Q: What does PBE0-D3(BJ)/SMD//B3LYP-D4 with 12 explicit outer waters give for the reaction of [Zn(H2O)6]²⁺ with C3H4N2 in water to give [Zn(C3H4N2)(H2O)5]²⁺ and H2O (ligand, in any protonation state: imidazole) (remark: the same calculation in ωB97M-V/SMD missed its lab check; the method's mean absolute error on like measurements is 2.2 log units)?
A: The common logarithm of the equilibrium binding constant at 25 °C is 3.7.

Q: What does LDA give for polar orthorhombic (Pca21) ZrO2 (biaxial strain 0% in the (001) film plane, domain-wall-free switching along the path that swaps polar and spacer layers) (remark: not checked against measurements)?
A: The polarization switching barrier is 42.1 meV per formula unit and the switched charge density along c divided by two (Ps) is 56.4 μC cm⁻².

Q: What does r2SCAN on r2SCAN+rVV10 geometries give for one H2 molecule in organosilicate glass (SiCOH) with 25% of its bridges as Si-CH2-Si (Si32C16O48H32 model) (lowest-energy site in one cell, centered 2.55 Å from the nearest atom of the pristine glass, shortest H–H contact 2.56 Å) (remark: not checked against measurements; the glass is a bond-switching model)?
A: The E_sol (vs. free gas, < 0 if bound) is -0.03 eV.

Q: What does rev-vdW-DF2 give for solid In(C6H14PSe2)3 (C6H14PSe2 has SMILES CC(C)P(=[Se])([Se-])C(C)C) (molecular crystal, space group P21/c, 4 formula units per primitive cell, hypothetical packing copied from the Ga analogue)?
A: The calculated density is 2.056 g/cc and the length of the unique-axis lattice vector is 20.733 Å.

Task: estimate the rev-vdW-DF2//r2SCAN+rVV10 result for the removal of one surface atom as H2O(g) on initially bare bixbyite Y2O3(111), after adsorbing 6.2 HCl per nm² (1.94 nm² cell) (remark: not checked against measurements; a rebuilt layer, which a real surface needn't reach; an upper bound).
Answer: E_removal (easiest site found, any ligands from the surface) 0.72 eV

Q: What does RPBE on rescaled r2SCAN geometries give for a free-standing 1.13 nm thick (110) film of MoSi2 (I4/mmm) (5 atomic layers, with 5.6 H atoms/nm² adsorbed in an ordered layer on the top face, 300 K, current along [1-1-1]) (remark: not checked against measurements)?
A: The width-normalized ballistic conductance at ΔEF = -0.2 eV is 7.00 G₀/nm, the width-normalized ballistic conductance at ΔEF = -0.1 eV is 5.39 G₀/nm, the width-normalized ballistic conductance at ΔEF = +0.1 eV is 4.99 G₀/nm and the width-normalized ballistic conductance at ΔEF = +0.2 eV is 5.30 G₀/nm.

Task: estimate the DD-RSH-CAM result for Nb on Si's site in alpha-quartz SiO2 (P3221) (remark: less sure for a partly filled d or f shell; the host's gap may be too wide; this method missed its lab check).
Answer: (+/0) CTL above the VBM 6.48 eV and (+/0) CTL below the CBM 4.44 eV

Task: estimate the r2SCAN-D4//ωB97X-D3(BJ) result for gaseous Zn(NHtBu)⁺ (singlet, cation of: (tert-butylamido)zinc) (remark: the ion is at best metastable).
Answer: singlet–triplet electronic energy gap (ET − ES) 0.13 eV